- rhombohedral TiZn7 (R-3m, #166), keeping the MnZn7 lattice: r2SCAN calculated band gap 0.00 eV
- triclinic C6H6N2O2Te (P-1, #2): PBEsol+D3(BJ) calculated band gap 2.11 eV
- monoclinic FeCoPd4Ni10 (C2/m, #12), +1% strain applied along the [010] axis: BEEF-vdW calculated band gap 0.00 eV
- orthorhombic ordered CuGa0.5Al0.5Se2 (Aem2, #39), +3.6% biaxial strain in (001), no Poisson relaxation: LC-ωPBE calculated band gap 5.26 eV; vs experiment: unstrained CuGa0.5Al0.5Se2 (alloy): band gap = 2.21 eV (single crystal, 10 K, from A exciton series, wavelength-modulated reflectivity)
- monoclinic CuAgS3 (C2, #5): HSE06 calculated band gap 0.00 eV
- orthorhombic FeIrSe3 (Cmc2_1, #36): r2SCAN calculated band gap 0.00 eV
- tetragonal CrPt2 (I4/mmm, #139): PBEsol calculated band gap 0.00 eV
- orthorhombic BaSr4Sc (Amm2, #38): BEEF-vdW calculated band gap 0.00 eV
- monoclinic Sr2LuInTe4 (P2/m, #10), pressurized to 2 GPa: HSE12s (remark: doubtful: so small a gap may close between the k-points) calculated band gap 0.02 eV
- orthorhombic ordered Zr0.5Ti2.5GaO (Amm2, #38), keeping the Hf5ZrGa2O2 lattice: HSE06 calculated band gap 0.00 eV
- 4Hc-TaSe2: r2SCAN calculated band gap 0.00 eV; vs experiment: TaSe2 (phase not stated): band gap = 0 eV (a metal, no gap)
- orthorhombic Y3Cu4Ge4 (Immm, #71): HSE06 calculated band gap 0.00 eV
- RbCrSe2O8 (P-3): PBEsol calculated band gap 1.43 eV
- Cs2NaScCl6 double perovskite (Fm-3m, #225), keeping the Cs2NaTbCl6 lattice: r2SCAN calculated band gap 4.35 eV
- tetragonal TaNi2Zn3 (P4/mmm, #123): AM05 calculated band gap 0.00 eV
- cubic PdIn (Pm-3m, #221), biaxial ε∥ = +2.4%, (110) plane: HSE06 calculated band gap 0.00 eV; vs experiment: unstrained PdIn (B2, Pm-3m): band gap = 0 eV (a metal, no gap)